Simulation summary

Q: What does r2SCAN give for delafossite CuScO2 (space group R-3m)?
A: The density is 4.548 g/cm³, the ⟨dNN⟩ is 1.902 Å, the length of lattice vector a is 3.224 Å, the cell length c is 17.10 Å and the average bond length from Sc to its 6 closest atoms is 2.123 Å.
In the lab, it shows a = 3.22, c = 17.099 Å (delafossite).

Task: estimate the HSE06 result for ordered Ba0.5Sr0.5InSnH (space group Pc) (2/2 SL).
Answer: density 5.589 g/cm³, ⟨dNN⟩ 2.350 Å, length of lattice vector a 5.347 Å, b lattice parameter 9.429 Å, cell length c 8.179 Å and lattice parameter β (conventional cell) 90.01 deg